| crystal | symmetry | method | remark | net magnetization [Bohr magnetons per atom] |
|---|---|---|---|---|
| WMgPb2O6 | #146 | r2SCAN | - | 0.00 |
| TaCu2KS4 | #3 | r2SCAN+rVV10 | - | 0.00 |
| Mg5CaB4 | #187 | r2SCAN | - | 0.00 |
| AlTcMo2Si5 | #107 | r2SCAN | - | 0.00 |
| TaCsB2O6 | #38 | PBEsol | - | 0.00 |
| LaKCs2Cl6 | #225 | r2SCAN+rVV10 | - | 0.00 |
| La3CaC6 | #161 | r2SCAN | - | 0.00 |
| HfScAsS2 | #70 | HSE06 | - | 0.00 |
| Sb2OF4 | #8 | r2SCAN+D3 | - | 0.00 |
| CuThSi | #194 | PBE | - | 0.00 |
| SmLiSiO4 | #82 | r2SCAN | 4f moments left out | 0.00 |
| RuY6I10 | #2 | r2SCAN+rVV10 | - | 0.00 |
| USr2N3Cl | #194 | r2SCAN | - | 0.00 |
| CdCs2P2O7 | #62 | r2SCAN | - | 0.00 |
| NbTiB2F2 | #156 | r2SCAN+rVV10 | - | 0.00 |
| anti-K2NiF4-type Ca4Sb2O | - | HSE06 | - | 0.00 |